{"formula": "elemental silicon", "case": "vanadium interstitial defect, charge 0, spin 5/2, about Td symmetry, nucleus: Si with 4 Si at 2.35 to 2.36 Å, 4.51 Å from the atom with the most spin, mean of 12 alike", "xc": "DFT-HSE06", "remark": "the ground state is unsure", "net spin on the atom (in its Voronoi cell) [electrons]": 0.011, "net s spin on the atom (in its PAW sphere) [electrons]": 0.002, "net p spin on the atom (in its PAW sphere) [electrons]": -0.002, "net d spin on the atom (in its PAW sphere) [electrons]": 0.002}